Hf3SSe3Te2 in Cm by vdW-DF-C09 => calculated energy gap 0.00 eV
Nb3SnS5Se3 in P3m1, P = 1 GPa by GFN1-xTB (tight binding) (remark: doubtful: it relaxed to a cell whose proportions differ from the given one's by over 8%) => volume 16.8 Å³/atom